Simulation summary

Sb4N6S [Pnnm] by r2SCAN meta-GGA → transverse wave speed c_T in a polycrystalline solid 2.063 km s⁻¹, elastic Debye temperature θ_D 246.7 K
SrCaB4C4 [I422] by HSE06 hybrid DFT → lattice parameter along the a axis 5.364 angstrom, lattice constant c 7.834 angstrom, volumetric mass density 3.226 g cm⁻³, mean NN distance 1.788 angstrom
Li2CaZrAs4 [P4mm], +0.75% biaxial strain in the (110) plane by optB88-vdW → calculated energy gap 0.00 eV
CoInNi4 [Pm] by DFT (PBEsol) → lattice parameter along the a axis 4.318 angstrom, lattice parameter b 2.668 angstrom, lattice constant c 6.213 angstrom, volumetric mass density 9.490 g cm⁻³, mean NN distance 2.447 angstrom, interaxial angle β in the conventional cell 92.91 °
CdTiSO6 [P-31c] by r2SCAN meta-GGA → electron band mass 1.10 m₀
Ga5 Ni2 Ru1 Ti2 [P4/mmm, tetragonal] by PET-OMat-S (machine-learned potential) → average volume per atom 14.1 Å3/atom
Ni4Ag3In3 [P2/m] by MACE-MPA-0 (machine-learned potential) → bulk elastic modulus 85 GPa
Ni1 Pt4 Ru1 Si4 [Amm2, orthorhombic] by AM05 → calculated energy gap 0.00 eV
Cd1 Hg4 Se4 Te1 [Imm2, orthorhombic] by DFT-LDA (remark: doubtful: it includes the strain energy of another functional's geometry) → E_f -0.20 eV/atom
K2MnF4 (potassium tetrafluoromanganate(II)) [I4/mmm, tetragonal] by PBEsol+SOC → magnetization M 0.71 μB/atom
Mg7 S5 Se2 [R-3m, rhombohedral], -2.4% biaxial strain in the (0001) plane by r2SCAN meta-GGA → calculated energy gap 2.47 eV
Al3 Co3 Mo1 Ta1 [Pmm2, orthorhombic] by rVV10 → magnetization M 0.26 μB/atom
In1 Pd4 [Imma, orthorhombic] by DFT (PBEsol) → average volume per atom 15.6 Å3/atom
Cd3 Hg1 S4 [Pmm2, orthorhombic] by Stillinger-Weber (force field) → average volume per atom 24.9 Å3/atom
Al1 Ga1 In2 N4 [Amm2, orthorhombic], -0.5% uniaxial strain along [100] by HSE06 hybrid DFT → strong-absorption onset (α = 10 μm⁻¹) 3.574 eV, R(589 nm) 18.34 %, refractive index n (λ = 589 nm) 2.493, optical extinction coefficient at a wavelength of 589 nm 0.105, refractive index n (λ = 193 nm) 2.673, optical extinction coefficient at a wavelength of 193 nm 0.797
Al1 As7 Ga6 [R3m, rhombohedral] by r2SCAN meta-GGA → calculated E_g (direct) 1.056 eV
K3 Na1 Nb4 O12 [Im-3m, cubic], -2.4% biaxial strain in the (111) plane by DFT (PBEsol) → strain energy per atom 15.86 meV atom⁻¹, average of the two in-plane principal stresses (tension taken as positive) -8.318 GPa
Cd2 Mg1 O5 Zn2 [C222, orthorhombic] by MACE-MPA-0 (machine-learned potential) → E_f -1.62 eV/atom
beta-Mn-type Mo3Al2C, -1.6% uniaxial strain along [111] by PET-MAD-S 1.6 (machine-learned potential) → strain energy per atom 3.941 meV atom⁻¹, stress along the uniaxial loading direction (positive for tension) -5.958 GPa
Co3 Fe1 Mn1 Ni3 [Amm2, orthorhombic] by DFT (PBEsol) → lattice parameter along the a axis 3.503 angstrom, lattice parameter b 6.946 angstrom, lattice constant c 6.959 angstrom, volumetric mass density 9.093 g cm⁻³, mean NN distance 2.441 angstrom
Ge1 Ta2 W3 [Cmmm, orthorhombic] by PET-OMAD-S (machine-learned potential) → lowest Γ-point phonon frequency excluding acoustic modes (imaginary reported as negative) 43.93 cm⁻¹
Fe2 Ni9 Pb1 [P4/mmm, tetragonal] by MACE-MPA-0 (machine-learned potential) → isotropic shear modulus μ (Hill approximation) 79.40 GPa, Young's modulus (Voigt–Reuss–Hill average) 207.3 GPa, elastic modulus C11 257.3 GPa, elastic modulus C12 139.0 GPa, elastic modulus C13 140.6 GPa, elastic modulus C33 241.1 GPa
perovskite magnesium metagermanate [Pnma, orthorhombic] by SG4 → lowest Γ-point phonon frequency excluding acoustic modes (imaginary reported as negative) -58.01 cm⁻¹
C2 Ga1 Ta4 Zn1 [P-6m2, hexagonal] by r2SCAN meta-GGA → calculated energy gap 0.00 eV
cubic pyrochlore scandium pyrogermanate by rigid-ion Morse (force field) → average volume per atom 10.4 Å3/atom
CaFeNiSi2 [I-4m2] by r2SCAN meta-GGA → electronic density of states near the Fermi level (within about 0.4 eV) 0.486 states/eV per atom
B2 Co1 Fe1 [Amm2, orthorhombic], +3% biaxial strain in the (100) plane, other dimensions held by DFT (PBEsol) (remark: doubtful: a reported test of magnetic order or of stability may not show what is said of it) → highest spin moment of any atom 1.069 μB
N4 Nb1 Ti2 Zr1 [R3m, rhombohedral] by DFT (PBEsol) → electronic density of states near the Fermi level (within about 0.2 eV) 0.427 states/eV per atom
Pt3 Se7 Te1 Zr1 [P3m1, trigonal], at 1 GPa by r²SCAN+rVV10 → average volume per atom 22.3 Å3/atom
C2H6IN [Pbca, orthorhombic] by r²SCAN+D3(BJ)-ATM → electron band mass 2.40 m₀
Mg2 Sr1 Zn2 [I4/mmm, tetragonal] by MS-PBEl → calculated energy gap 0.00 eV
Co1 Hf1 Ni1 Si2 [Cccm, orthorhombic], -1.2% biaxial strain in the (001) plane by r2SCAN meta-GGA → electronic density of states near the Fermi level (within about 0.2 eV) 0.526 states/eV per atom, strain energy per atom 5.054 meV atom⁻¹, average of the two in-plane principal stresses (tension taken as positive) -5.041 GPa